First-principles data

With PET-MAD-S 1.6 (machine-learned potential), we obtain for Ti substituting for Ta in θ-TaN in P-6m2 (1 in 18) an energy of substitution of -1.64 eV.
With r2SCAN meta-GGA, we obtain for Ta substituting for Ti in Ti3Rh2In3 in P-62m (1 in 9) an energy of substitution of 1.01 eV.
With DFT (PBEsol), we obtain for a vanadium substitutional on Co in C15 NbCo₂ in Fd-3m, cubic (substitution level 1/16) an energy of substitution of -0.29 eV.
With r2SCAN meta-GGA, we obtain for an As substitutional on S (As_S) in Li₂PbSnS₂Se₂ in C2, monoclinic (substitution level 1/8) an energy of substitution of 2.34 eV.
With DFT (PBEsol), we obtain for a Cl substitutional on S (Cl_S) (3-fold site) in HfSnS₂Se₂ in C2, monoclinic (substitution level 1/8) an energy of substitution of -0.95 eV.
With r2SCAN meta-GGA, we obtain for an Al substitutional on In (Al_In) in La₃RhPt₂In₃ in P31m, trigonal (substitution level 1/9) an energy of substitution of -0.11 eV.
With DFT (PBEsol), we obtain for a Pb substitutional on Ge (Pb_Ge) in Cu₂GeS₃ in Imm2, orthorhombic (substitution level 1/5) an energy of substitution of 0.77 eV.
Calculations on a S substitutional on Se (S_Se) in Pd₅InSe in P4/mmm, tetragonal (substitution level 1/4) with DFT (PBEsol) yield an energy of substitution of -0.12 eV.
Calculations on Bi substituting for Se (next to 2 Ge and 1 Sn) in a sheet of SnGeSe2 (1 in 16) with PET-OMAD-S (machine-learned potential) yield an energy of substitution of 1.13 eV.
With vdW-DF-cx, we obtain for a Ba substitutional on Ca (Ba_Ca) in Sr₂CaTaO₆ in P2₁/c, monoclinic (substitution level 1/4) (remark: doubtful: it includes the strain energy of another functional's geometry) an energy of substitution of 1.52 eV.
Calculations on a Nb substitutional on Ta (Nb_Ta) in TiTaCo₂Al₄ in Pmm2, orthorhombic (substitution level 1/4) with r2SCAN+rVV10 yield an energy of substitution of -0.23 eV.
With PET-OMAD-S (machine-learned potential), we obtain for a Li substitutional on Hg (Li_Hg) in Cd₂HgZnTe₄ in R3m, rhombohedral (substitution level 1/4) an energy of substitution of -0.98 eV.